Simulation summary

[PBEsol on HSE06 geometries] As-terminated In0.5Ga0.5As(001)/Al2O3 heterostructure, O vacancy (charge 0; 2.8 Å into the amorphous Al2O3 from the interface; nearest its centre are Al at 1.2 Å, Al at 1.8 Å and Al at 2.2 Å) in a stack (remark: atoms' shifts narrowly missed their lab check; one small model of the interface; the alloy is an ordered stand-in): defect-induced initial-state Al 2p core-level shift for one atom 1.2 Å from the defect center = -0.41 eV, defect-induced initial-state Al 2p core-level shift for one atom 1.8 Å from the defect center = 0.04 eV, defect-induced initial-state Al 2p core-level shift for one atom 2.2 Å from the defect center = 0.04 eV, defect-induced initial-state O 1s core-level shift for one atom 2.4 Å from the defect center = 0.12 eV, defect-induced initial-state O 1s core-level shift for one atom 2.5 Å from the defect center = 0.37 eV, defect-induced initial-state O 1s core-level shift for one atom 2.6 Å from the defect center = -0.04 eV
[PBEsol on HSE06 geometries] Al2O3 on InGaZnO4 (both amorphous), O vacancy with added S (charge 0; 0.3 Å into the amorphous Al2O3 from the interface; nearest its centre are S at 0.0 Å, Al at 2.2 Å and Al at 2.4 Å) in a stack (remark: atoms' shifts narrowly missed their lab check; one small model of the interface; includes a wider rearrangement of the stack): defect-induced initial-state Al 2p core-level shift for one atom 2.2 Å from the defect center = -0.07 eV, defect-induced initial-state Al 2p core-level shift for one atom 2.4 Å from the defect center = 0.04 eV, defect-induced In 3d XPS binding energy shift in the initial-state approximation for the one atom of the lower-valued of 2 types located 2.5 Å from the center of the defect = 0.02 eV, defect-induced initial-state In 3d binding-energy shift for one atom 2.5 Å from the defect center (higher-valued of 2 site types at that distance) = 0.46 eV, defect-induced O 1s BE shift without final-state effects (one atom 2.9 Å from the defect center, 3rd highest signed value of the 3 site types there) = -0.37 eV, initial-state O 1s core-level shift (CLS) in binding energy due to the defect for a single atom at 2.9 Å from its centre (2nd highest in value of 3 inequivalent sites there) = -0.26 eV